Task: estimate the RPBE//rev-vdW-DF2 result for the reaction H2* → 2 H* on Mo(110) precovered with 2.3 PhEt per nm² (1.75 nm² cell, PhEt: ethylbenzene).
Answer: reverse reaction barrier with respect to separately adsorbed products 0.82 eV and E_TS − E(gas-phase reactant) -0.18 eV